Calculated properties

Ti5Si3 (P63/mcm), Br at a vacancy trap on the Ti sublattice, lowest in energy of the symmetry-distinct Ti sites, Br coordination: 5 Ti + 3 Si by RPBE on rescaled r2SCAN geometries (remark: not checked against measurements; includes the vacancy's move to another kind of site) -> binding energy of interstitial bromine to the vacancy excluding ZPE (positive for attraction) 0.40 eV, trapping energy of interstitial bromine at the vacancy (positive if trapping is favourable, including r2SCAN zero-point energy) 0.41 eV
Ta (Im-3m), Br trapped at a vacancy, Br next to 11 Ta by r2SCAN+rVV10 on rescaled r2SCAN geometries (remark: not checked against measurements) -> binding energy of interstitial bromine to the vacancy excluding ZPE (positive for attraction) 4.93 eV, trapping energy of interstitial bromine at the vacancy (positive if trapping is favourable, including r2SCAN zero-point energy) 4.96 eV
TaN (P-6m2), Br at a vacancy trap on the Ta sublattice, Br adjacent to 6 N and 7 Ta by r2SCAN (remark: not checked against measurements; the small cell strains the interstitial, raising its energy) -> binding energy of interstitial bromine to the vacancy excluding ZPE (positive for attraction) 7.28 eV, interstitial Br–vacancy binding energy including zero-point energy (positive = attractive) 7.31 eV